DFT results

Crystal; Symmetry; Case; Theory; Remark; Result
4H-SiC; P63mc; defect pair of Si-site vanadium and a C vacancy, on the hexagonal site of C and the hexagonal site of Si, net spin 1 μB at charge 0 and 0 μB at charge -1; DD-r²SCAN + one-dimensional multiphonon theory with HSE06 coupling; "the spin is unsure; a lower electronic state was found; the carrier changes its orbital on the way; such values missed their lab check badly, and real capture can be far faster"; direct MPE electron capture cross section at 300 K (initial charge 0) 2.9e-20 cm²
monoclinic InGaZnO4; P2/m; Al_Zn-V_Zn complex, with its cations ordered, net spin 1 μB at charge 0 and 0 μB at charge -1; HISS + one-dimensional multiphonon theory with HSE06 coupling; "one charge is never the lowest (negative U); the carrier changes its orbital on the way; from an extrapolated curve; near or past the s-wave limit, so it only shows fast capture; such values missed their lab check badly, and real capture can be far faster"; σ_p (direct multiphonon, 300 K, q = -1) 1.3e-13 cm²
HfZrO4; Pc; C_O-H_i complex, on the O site with 2 Hf + 2 Zr neighbours at a mean 2.19 Å, net spin 1 μB at charge -2 and 0 μB at charge -3, in a metastable form at charge -2; HSE06 + one-dimensional multiphonon theory; "one charge is never the lowest (negative U); the host also self-traps holes; from an extrapolated curve; other routes probably dominate; such values missed their lab check badly, and real capture can be far faster"; "σ_p (direct multiphonon, 300 K, q = -3) 1.7e-24 cm²; σ_p (direct multiphonon, 450 K, q = -3) 2.4e-23 cm²; direct multiphonon rate coefficient for hole capture at T = 300 K into the defect with initial charge q = -3 1.3e-17 cm³/s; E_a of the hole-capture cross-section σ_p(T) around 300 K (initial charge state q = -3) 0.13 eV"
quartz (SiO2); P3221; Ge_Si-Zr_Si complex, net spin 0 μB at charge 0 and 1 μB at charge -1; r²SCAN + one-dimensional multiphonon theory with HSE06 coupling; "the same atoms are lower as another defect; the pair isn't bound at some charges; one vibration describes it poorly; from an extrapolated curve; such values missed their lab check badly, and real capture can be far faster"; direct MPE electron capture cross section at 300 K (initial charge 0) 5.3e-21 cm²
monoclinic HfO2; P21/c; F on O's site next to In on Hf's site, on the O site with 3 Hf neighbours at a mean 2.08 Å, net spin 1 μB at charge +1 and 0 μB at charge 0; DD-r²SCAN + one-dimensional multiphonon theory with HSE06 coupling; "the host also self-traps holes; from an extrapolated curve; near or past the s-wave limit, so it only shows fast capture; such values missed their lab check badly, and real capture can be far faster"; σ_p (direct multiphonon, 300 K, q = 0) 4e-14 cm²
B4 ZnO; -; As_O, net spin 0 μB at charge +3 and 1 μB at charge +2; r²SCAN + one-dimensional multiphonon theory with HSE06 coupling; "it has rearranged away from the named sites; the same atoms are lower as another defect; a lower electronic state was found; one charge is never the lowest (negative U); one vibration describes it poorly; from an extrapolated curve; other routes probably dominate; such values missed their lab check badly, and real capture can be far faster"; direct MPE electron capture cross section at 300 K (initial charge +3) 2.3e-16 cm²
wurtzite GaN; P63mc; H_i-N_i complex, net spin 1 μB at charge +1 and 0 μB at charge 0; HISS + one-dimensional multiphonon theory with HSE06 coupling; "depends on where the coupling is taken; such values missed their lab check badly, and real capture can be far faster"; σ_p (direct multiphonon, 300 K, q = 0) 1e-18 cm²
alpha-Al2O3; R-3c; As_Al, net spin 1 μB at charge -1 and 0 μB at charge -2; HSE06 + one-dimensional multiphonon theory; such values missed their lab check badly, and real capture can be far faster; "direct MPE electron capture cross section at 300 K (initial charge -1) 2.6e-18 cm²; direct MPE electron capture cross section at 150 K (initial charge -1) 6.9e-19 cm²; direct MPE electron capture cross section at 450 K (initial charge -1) 4.5e-18 cm²; C_n (300 K, direct multiphonon capture, defect charge q = -1 before capture) 4.9e-11 cm³/s; activation energy of the electron capture cross-section near 300 K, charge state -1 0.04 eV"